Na2Zn2AsP (P-4m2)
functional: PET-OMAD-S (machine-learned potential)
incompressibility: 54 GPa

rhombohedral Hf<sub>3</sub>ZrS<sub>8</sub> (No. 166), +1.2% strain applied along the [1-100] axis
functional: rev-vdW-DF2
atomic volume: 22.8 Å³ per atom

monoclinic Si<sub>2</sub>C<sub>3</sub> (No. 12)
functional: DFT (r2SCAN)
lattice constant a: 15.69 Å
unit cell dimension b: 3.016 Å
c: 4.380 Å
ρ<sub>calc</sub>: 3.075 g cm⁻³
mean nearest-neighbour (NN) spacing: 1.728 Å
β angle of the conventional unit cell: 106.1 degrees

trigonal SrPbMgH<sub>6</sub> (No. 156)
functional: DFT-PBEsol
Debye temperature (elastic): 348.5 K

tetragonal TaAg<sub>3</sub> (No. 139), in the unit cell of TaPd<sub>3</sub>
functional: DFT (LDA)
average DOS within approximately ±0.2 eV of the Fermi level: 0.715 states/eV per atom
average Fermi velocity: 3.438 10⁵ m/s

tetragonal TaPd<sub>6</sub>Bi (No. 123)
functional: DFT-PBEsol
atomic volume: 16.0 Å³ per atom

cubic MnPtPdSn (No. 216), under an applied pressure of 4 GPa
functional: DFT (LDA)
net magnetic moment μ: 0.99 Bohr magnetons per atom

CuFeBr2I2 (P1)
functional: r2SCAN+rVV10
remark: doubtful: it includes the strain energy of another functional's geometry
formation enthalpy: -0.68 eV atom⁻¹

monoclinic C<sub>6</sub>H<sub>2</sub>F<sub>4</sub>O<sub>2</sub> (No. 14), under an applied pressure of 1.5 GPa
functional: MACE-MPA-0+D3(BJ) (machine-learned potential)
remark: doubtful: it relaxed to a cell whose proportions differ from the given one's by over 8%
atomic volume: 9.9 Å³ per atom

Sr3PbO4 (Pm-3m)
functional: MACE-MPA-0 (machine-learned potential)
Hill shear modulus: 48.22 GPa
E<sub>Hill</sub>: 121.8 GPa
elastic stiffness constant C<sub>11</sub>: 154.1 GPa
elastic stiffness constant C<sub>12</sub>: 51.71 GPa
elastic stiffness constant C<sub>44</sub>: 46.34 GPa
polycrystalline Poisson's ratio ν (Hill average): 0.263

tetragonal TaTiW<sub>2</sub> (No. 131)
functional: DFT (r2SCAN)
formation enthalpy: 0.02 eV atom⁻¹

trigonal In<sub>4</sub>Ga<sub>2</sub>Se<sub>5</sub>S (No. 156)
functional: HSE06+D3
atomic volume: 27.7 Å³ per atom

orthorhombic Au<sub>2</sub>GeO<sub>3</sub> (No. 44)
functional: MACE-MPA-0 (machine-learned potential)
atomic volume: 15.9 Å³ per atom

monoclinic PtZrVTe<sub>6</sub> (No. 8)
functional: hybrid DFT (HSE06)
average DOS within approximately ±0.2 eV of the Fermi level: 0.215 states/eV per atom
spin polarization near E<sub>F</sub>: 4.08 %
highest spin moment of any atom: 1.899 μ_B

rhombohedral Zn<sub>6</sub>S<sub>3</sub>Se<sub>2</sub>Te (No. 160), strained +4.5% in shear between [0001] and [1-100]
functional: DFT-PBEsol
computed electronic band gap: 0.22 eV

B2 PdIn
functional: GAM
atomic volume: 18.5 Å³ per atom

cubic CaFe<sub>7</sub>O<sub>12</sub> (No. 204)
functional: WC
remark: not the ground state
formation enthalpy: -1.46 eV atom⁻¹

Cu2GeS3 (Imm2)
functional: r2SCAN+D3(BJ)
average DOS within approximately ±0.2 eV of the Fermi level: 0.058 states/eV per atom

tetragonal Lu<sub>4</sub>SnSiS<sub>2</sub> (No. 119)
functional: MS-PBEl
formation enthalpy: -1.21 eV atom⁻¹

monoclinic Nb<sub>4</sub>Co<sub>3</sub>Ni<sub>3</sub>Cu<sub>2</sub> (No. 6), under biaxial strain of +1.6% in the (001) plane
functional: DFT (r2SCAN)
first-shell Nb bond distance (max.): 3.025 Å
lattice strain Δd/d<sub>0</sub> of the (001) planes: -1.196 %

orthorhombic IrAsTe (No. 29), -1.5% strain applied along the [010] axis
functional: r2SCANh
computed electronic band gap: 1.51 eV

Pb3CdSe4 (Amm2)
functional: GW (G0W0@HSE06)
computed smallest valence-to-conduction band gap at the same k-point: 1.222 eV
median energy of optical transitions: 3.422 eV

trigonal Fe<sub>5</sub>Ge (No. 164)
functional: mBEEF
average DOS within approximately ±0.2 eV of the Fermi level: 0.701 states/eV per atom
spin polarization near E<sub>F</sub>: -37.41 %
highest spin moment of any atom: 2.543 μ_B

orthorhombic SrCaBi<sub>6</sub> (No. 38)
functional: DFT (r2SCAN)
remark: doubtful: it includes the strain energy of another functional's geometry
formation enthalpy: -0.43 eV atom⁻¹

monoclinic CaLa<sub>3</sub>Pt<sub>2</sub>Si<sub>2</sub> (No. 8)
functional: PET-MAD-S 1.6 (machine-learned potential)
Hill shear modulus: 21.21 GPa
E<sub>Hill</sub>: 57.27 GPa
maximum phonon frequency at Γ (simulation cell): 287.2 cm^-1
relative energy vs. Pm ordering: 2.674 meV per atom
polycrystalline Poisson's ratio ν (Hill average): 0.350
longitudinal acoustic velocity (polycrystalline average): 3.519 km s⁻¹

monoclinic TlAsP<sub>2</sub>Te<sub>6</sub> (No. 4)
functional: DFT-PBEsol
d<sub>avg</sub> (Te site to first-shell neighbours): 2.592 Å

trigonal CsTlZn<sub>2</sub>P<sub>2</sub> (No. 164)
functional: PET-OMat-S (machine-learned potential)
elastic stiffness constant C<sub>44</sub>: 10.57 GPa
polycrystalline Poisson's ratio ν (Hill average): 0.281
longitudinal acoustic velocity (polycrystalline average): 3.354 km s⁻¹
polycrystalline transverse sound velocity: 1.850 km s⁻¹
Debye temperature (elastic): 205.3 K

orthorhombic GaAl<sub>4</sub>N<sub>5</sub> (No. 44)
functional: LAK
formation enthalpy: -1.41 eV atom⁻¹

orthorhombic GeSi<sub>2</sub>O<sub>6</sub> (No. 21), under biaxial strain of -0.8% in the (001) plane
functional: DFT (r2SCAN)
E<sub>strain</sub>: 0.852 meV per atom
average in-plane stress (tensile positive): -1.011 GPa

trigonal Cs<sub>3</sub>RbNa<sub>2</sub>BiAs (No. 156)
functional: vdW-DF2
computed electronic band gap: 0.00 eV

orthorhombic Mn<sub>5</sub>FeCo<sub>6</sub> (No. 65)
functional: DFT (r2SCAN)
lattice constant a: 4.021 Å
unit cell dimension b: 12.05 Å
c: 5.681 Å
ρ<sub>calc</sub>: 8.252 g cm⁻³
mean nearest-neighbour (NN) spacing: 2.451 Å

Na2BeGeAs2 (P3m1)
functional: SCAN
remark: doubtful
directional harmonic mean hole mass ⟨1/m<sub>h</sub>*⟩⁻¹: 0.221 m_e